DFT results

[PBEsol on HSE06 geometries] monoclinic hafnium(IV) oxide (space group P2_1/c, monoclinic), (Ca_Hf + Ta_Hf) complex, charge -2, spin 1/2, about C1 symmetry, nucleus: O with 1 Hf at 1.98 Å, 1 Ta at 1.99 Å and 1 Ca at 2.33 Å, 1.99 Å from the atom with the most spin (remark: the sign means little, as η is near 1): e²qQ/h for ¹⁷O = -1.57 MHz